With RPBE, we obtain for TlScS2 [P6_3/mmc] (ε_biax = -1% in the (0001) plane) an energy relative to the unstrained structure of 1.600 meV/atom and an average in-plane stress (tensile positive) of -0.988 GPa.
Calculations on Hg4TeSe3 [P-43m] (ε_biax = +2% in the (001) plane) with DFT (PBEsol) yield an energy relative to the unstrained structure of 2.444 meV/atom and an average in-plane stress (tensile positive) of 0.698 GPa.
With rigid-ion Morse (force field), we obtain for ZrSiO4 [I41/amd] (-3% uniaxial strain along [110]) an energy relative to the unstrained structure of 6.309 meV/atom and a stress along the uniaxial loading direction (positive for tension) of -6.035 GPa.
With PET-OMAD-S (machine-learned potential), we obtain for ScInGaN3 [Cm] (ε_biax = +0.8% in the (100) plane) an energy relative to the unstrained structure of 1.329 meV/atom and an average in-plane stress (tensile positive) of 1.916 GPa.
With GFN1-xTB (tight binding), we obtain for In8P3As5 [Pm] (-2% biaxial strain in the (001) plane) an energy relative to the unstrained structure of 6.409 meV/atom and an average in-plane stress (tensile positive) of -1.883 GPa.
Calculations on Pb4SSe2Te [Pmm2] (ε_biax = -1.5% in the (001) plane) with GFN1-xTB (tight binding) yield an energy relative to the unstrained structure of 3.665 meV/atom and an average in-plane stress (tensile positive) of 0.265 GPa.
With r²SCAN+D3(BJ), we obtain for SnSiO4 [Cmmm] (ε_biax = +1.6% in the (001) plane) an energy relative to the unstrained structure of 6.429 meV/atom and an average in-plane stress (tensile positive) of 6.988 GPa.
Calculations on GaAlAsSb [Pmm2] (ε_biax = -2% in the (001) plane) with DFT (LDA) yield an energy relative to the unstrained structure of 6.703 meV/atom and an average in-plane stress (tensile positive) of -2.195 GPa.
With DFT (PBE), we obtain for Cd2STe [R3m] (+2% uniaxial strain parallel to [1-100]) an energy relative to the unstrained structure of 1.570 meV/atom and a stress along the uniaxial loading direction (positive for tension) of 0.814 GPa.
Calculations on Hf2TiNb3N6 [P3m1] (+3% [11-20] uniaxial strain, lateral dimensions fixed) with PET-OMAD-S (machine-learned potential) yield an energy relative to the unstrained structure of 12.17 meV/atom and a stress along the uniaxial loading direction (positive for tension) of 11.63 GPa.
With MACE-MPA-0 (machine-learned potential), we obtain for Sc3NiSi3 [C2/m] (ε_biax = -4.5% in the (001) plane) an energy relative to the unstrained structure of 45.88 meV/atom and an average in-plane stress (tensile positive) of -10.43 GPa.
With DFT (PBEsol), we obtain for ScInSe3 [I-4m2] (ε_biax = +1.5% in the (001) plane) an energy relative to the unstrained structure of 3.381 meV/atom and an average in-plane stress (tensile positive) of 1.463 GPa.